First-principles data

| compound | space group | functional | remark | result |
|---|---|---|---|---|
| TeO3(0001) [R-3c]/MgTiO3(0001) [R-3] heterointerface | - | r2SCAN+rVV10 with HSE06 band edges | - | valence offset (film less substrate) 0.767 eV; conduction offset (film less substrate) -1.35 eV |
| R-3m LiPb(10-11) on C2/c Bi2Se3O10(11-1) | - | r2SCAN+rVV10 with HSE06 band edges | this method failed a lab check: a barrier's change between two metals on one substrate | electron barrier 0.135 eV; hole barrier 4.56 eV |
| calcium zinc oxysulfide (CaZnOS) | P63mc | DFT-HSE06 | - | complexity factor of the electrons in HSE06 1; electron mass in HSE06, in the lightest direction 0.26 mₑ; electron mass in HSE06, in the heaviest direction 0.36 mₑ; least vertical distance from the electrons' band to the next, near its edge, in HSE06 0.64 eV; assured complexity factor of the electrons in HSE06 1; assured density-of-states mass of the electrons in HSE06 0.28 mₑ |
| BiTeCl on PbI2 | - | HSE06 with r2SCAN's spin-orbit shift | - | calculated lower sheet's gap 2.54 eV; calculated upper sheet's gap 1.54 eV |
| BeCdS2 | I-42d | DFT-r2SCAN | - | formation energy -0.98 eV/atom |
| YCuO2(10-10) [P63/mmc]/GeS(100) [Pnma] | - | r2SCAN+rVV10 | - | work of separation 0.518 J/m²; shortest distance across 2.09 Å; interface dipole -0.331 eV |
| MnPt(101) [P4/mmm]/MnPd(101) [P4/mmm] | - | r2SCAN+rVV10 | - | work of separation 4.03 J/m²; shortest distance across 2.68 Å; contact potential 0.257 eV |
| Zr3GeO8(001) [I-42m]/Sr3SiO(010) [Pnma] | - | r2SCAN+rVV10 | - | work of separation 2.25 J/m²; shortest distance across 2.11 Å; interface dipole 2.84 eV |
| Ni dissolved in Cu at 400 K | - | DFT-r2SCAN | - | free energy of segregation to grain boundaries -0.026 eV; segregation energy at the deepest site -0.027 eV; volume added per dissolved atom -1.34 Å³ |
| a-HfO2 covered by VY | - | DFT-r2SCAN | a learned potential made the glass; this method failed a lab check: effective work function on HfO₂ | effective work function 3.36 eV |
| TiN(001) on Ta-ended TaN(10−12) (tungsten carbide structure) | - | r2SCAN+rVV10 | - | work of separation 2.43 J/m²; work of adhesion (at most twice the metal's surface energy) 2.43 J/m²; contact angle 68.8 degrees; spacing 2.16 Å |
| a-ZrO2 covered by CaTi | - | DFT-r2SCAN | a learned potential made the glass; this method failed a lab check: effective work function on HfO₂ | effective work function 3.56 eV |
| Ag(111) [Fm-3m]/CuAlSe2(103) [I-42d] | - | r2SCAN+rVV10 | - | shortest distance across 2.55 Å; interface dipole -0.653 eV |
| AuZn(110) [Pm-3m]/YF3(010) [Pnma] | - | r2SCAN+rVV10 with HSE06 band edges | this method failed a lab check: a barrier's change between two metals on one substrate | electron barrier 3.58 eV; hole barrier 6.74 eV |
| Fm-3m NbC(100) on I-42d CuGaS2(101) | - | r2SCAN+rVV10 with HSE06 band edges | this method failed a lab check: a barrier's change between two metals on one substrate | electron barrier 0.620 eV; hole barrier 1.56 eV |
| CoPt(001) [P4/mmm]/ZnRh2O4(100) [Fd-3m] | - | r2SCAN+rVV10 | this method failed a lab check: work of separation | work of separation 3.75 J/m² |